Calculated properties

| Compound | System | Theory | Result |
|---|---|---|---|
| isolated system of one neutral potassium atom and one neutral cobalt atom | lowest electronic state found, spin-unrestricted | scalar-relativistic r2SCAN | expectation value of the total spin-squared operator S² at r = 0.2 Å 2.01; expectation value of the total spin-squared operator S² at r = 0.25 Å 2.00; expectation value of the total spin-squared operator S² at r = 0.3 Å 2.01; expectation value of the total spin-squared operator S² at r = 0.35 Å 2.01; expectation value of the total spin-squared operator S² at r = 0.4 Å 2.01; expectation value of the total spin-squared operator S² at r = 0.45 Å 2.01 |
| e + CHF₂OCH₃ → OCH₃ + CHF₂+ + 2e (dissociative ionization, gas phase) | parent molecule: difluoromethyl methyl ether | PBE0-D3(BJ)//ωB97X-D3(BJ) | thermochemical threshold at 0 K 12.85 eV |